Simulation summary

At the PBEsol level, La2Br5Cl (No. 6) shows a static ε_r of 10.
At the PBEsol level, sodium lithium tantalum oxide (NaLiTa2O6) (No. 146) shows a static ε_r of 18.
Experiment gives MgTiO3 (R-3) a static permittivity of 17 (ceramic, at 5 GHz). At the PBEsol level, geikielite (MgTiO3) (R-3) shows a static ε_r of 19.
According to PBEsol, magnesium zinc selenide (MgZnSe2) (No. 115) has a static ε_r of 9.
At the PBEsol level, ZnCdIn4O8 (F-43m) (remark: doubtful) shows a static ε_r of 11.
At the PBEsol level, Al3GaAs3Sb (No. 6) (remark: doubtful) shows a static ε_r of 14.
According to PBEsol, Zn3SiGe2N6 (No. 12) (remark: doubtful) has a static ε_r of 54.
Experimentally, NaAlSi2O6 (C2/c) has a static permittivity of 10 (jadeite, 298 K). According to PBE, jadeite (NaAlSi2O6) (C2/c) has a static ε_r of 8.